DFT results

[r²SCAN] trigonal Ta2Zr4CN5 [P3m1], on the lattice of Ta2Mo4CN5: average nearest-neighbor distance ⟨dNN⟩ = 2.174 Å, mean Zr-site bond distance (CN = 6) = 2.231 Å
[PBE] Ta3N5 [Cmcm], -3.6% biaxial strain in the (001) plane, other dimensions held: average nearest-neighbor distance ⟨dNN⟩ = 1.954 Å, minimum first-shell coordination distance d_min of N = 1.916 Å, distance from N to its farthest first-shell neighbor = 2.210 Å
[r²SCAN] tetragonal ordered Hf0.75Ti0.25O2 [I-42m], +2.4% uniaxial strain along [110], other dimensions held: average nearest-neighbor distance ⟨dNN⟩ = 1.980 Å, minimum first-shell coordination distance d_min of O = 1.852 Å, distance from O to its farthest first-shell neighbor = 2.231 Å
[PBE] rhombohedral ordered Cd0.5Zn0.5O [R3m], +3% uniaxial strain along [0001], other dimensions held: average nearest-neighbor distance ⟨dNN⟩ = 2.072 Å, minimum first-shell coordination distance d_min of Zn = 1.993 Å, distance from Zn to its farthest first-shell neighbor = 2.087 Å
[PBEsol] CuPt-ordered In0.5Ga0.5As, +4.5% biaxial strain in the (0001) plane, other dimensions held: average nearest-neighbor distance ⟨dNN⟩ = 2.562 Å, minimum first-shell coordination distance d_min of As = 2.484 Å, distance from As to its farthest first-shell neighbor = 2.677 Å
[r²SCAN] trigonal MgSc2HfO6 [P-3m1], on the lattice of MgAl2HfO6: average nearest-neighbor distance ⟨dNN⟩ = 1.949 Å, d_avg (Sc site to first-shell neighbours) = 1.833 Å
[PBEsol] rhombohedral TiBiRu2O6 [R3], +3% biaxial strain in the (11-20) plane, other dimensions held: average nearest-neighbor distance ⟨dNN⟩ = 2.038 Å, minimum first-shell coordination distance d_min of Bi = 2.243 Å, distance from Bi to its farthest first-shell neighbor = 2.299 Å
[PBE] InGa3AlAs5 [Imm2], on the lattice of InGa3AlSb5: average nearest-neighbor distance ⟨dNN⟩ = 2.714 Å, mean As-site bond distance (CN = 4) = 2.731 Å
[PBE] YGaO3 [R32], on the lattice of YAlO3: average nearest-neighbor distance ⟨dNN⟩ = 2.043 Å, mean Ga-site bond distance (CN = 6) = 2.031 Å
[r²SCAN] trigonal ordered Cd0.5Hg0.5Se0.5Te0.5 [P3m1], +2.25% shear strain between [0001] and [11-20]: average nearest-neighbor distance ⟨dNN⟩ = 2.711 Å, minimum first-shell coordination distance d_min of Cd = 2.658 Å, distance from Cd to its farthest first-shell neighbor = 2.808 Å
[PBE+D3(BJ)] Sb2SSeI2, sheet, -3% biaxial strain in its plane: average nearest-neighbor distance ⟨dNN⟩ = 2.757 Å, vertical distance between the top and bottom atoms = 11.53 Å, minimum first-shell coordination distance d_min of Se = 2.644 Å, distance from Se to its farthest first-shell neighbor = 2.791 Å
[rev-vdW-DF2] orthorhombic CuAsH4 [Cmmm], on the lattice of CuSbH4: average nearest-neighbor distance ⟨dNN⟩ = 1.882 Å, mean As-site bond distance (CN = 2) = 1.896 Å
[rev-vdW-DF2] trigonal ordered WS1.75Se0.25 [P3m1], -3% uniaxial strain along [11-20], other dimensions held: average nearest-neighbor distance ⟨dNN⟩ = 2.412 Å, minimum first-shell coordination distance d_min of S = 2.397 Å, distance from S to its farthest first-shell neighbor = 2.423 Å
[PBE] tetragonal Sr2AlTaO6 [P4/mmm], +3.6% shear strain between [001] and [100]: average nearest-neighbor distance ⟨dNN⟩ = 2.098 Å, minimum first-shell coordination distance d_min of Sr = 2.584 Å, distance from Sr to its farthest first-shell neighbor = 3.062 Å
[PBEsol] tetragonal SiO2 [P41212], at 4 GPa (remark: doubtful): average nearest-neighbor distance ⟨dNN⟩ = 1.615 Å
[r²SCAN] monoclinic Al3NPSb [Cm], +1.5% uniaxial strain along [100], other dimensions held: average nearest-neighbor distance ⟨dNN⟩ = 2.128 Å, minimum first-shell coordination distance d_min of P = 2.359 Å, distance from P to its farthest first-shell neighbor = 2.433 Å
[PBEsol] InAlO3 [R3], on the lattice of ScAlO3: average nearest-neighbor distance ⟨dNN⟩ = 1.923 Å, mean In-site bond distance (CN = 6) = 2.180 Å
[PBE] monoclinic Ti7TaSiC3 [Cm], +4.5% shear strain between [001] and [010]: average nearest-neighbor distance ⟨dNN⟩ = 2.135 Å, minimum first-shell coordination distance d_min of Ta = 2.124 Å, distance from Ta to its farthest first-shell neighbor = 2.141 Å
[PBE+D3(BJ)] trigonal SnTiS2Se2 [P3m1], on the lattice of SnNbS2Se2: average nearest-neighbor distance ⟨dNN⟩ = 2.567 Å, mean Ti-site bond distance (CN = 6) = 2.531 Å
[PBEsol] tetragonal ordered Sn0.5Ge0.5S2 [I-4], +2.4% uniaxial strain along [100], other dimensions held: average nearest-neighbor distance ⟨dNN⟩ = 2.257 Å, minimum first-shell coordination distance d_min of S = 2.223 Å, distance from S to its farthest first-shell neighbor = 2.423 Å
[PBE] Ca4Al6O13 [I-43m], -3% biaxial strain in the (001) plane, other dimensions held: average nearest-neighbor distance ⟨dNN⟩ = 1.854 Å, minimum first-shell coordination distance d_min of Al = 1.749 Å, distance from Al to its farthest first-shell neighbor = 1.751 Å
[PBEsol] Zr2WHfSe8, two-dimensional structure: average nearest-neighbor distance ⟨dNN⟩ = 2.597 Å, vertical distance between the top and bottom atoms = 3.288 Å, lattice constant a = 6.206 Å, b lattice parameter = 7.203 Å, mean Hf-site bond distance (CN = 6) = 2.644 Å
[LDA] orthorhombic BaPbZr2O6 [Pmm2], +3% uniaxial strain along [001] (remark: doubtful): average nearest-neighbor distance ⟨dNN⟩ = 2.141 Å
[PBEsol] MoCrO6 [Amm2], +3.6% biaxial strain in the (001) plane, other dimensions held: average nearest-neighbor distance ⟨dNN⟩ = 1.694 Å, minimum first-shell coordination distance d_min of Cr = 1.582 Å, distance from Cr to its farthest first-shell neighbor = 1.805 Å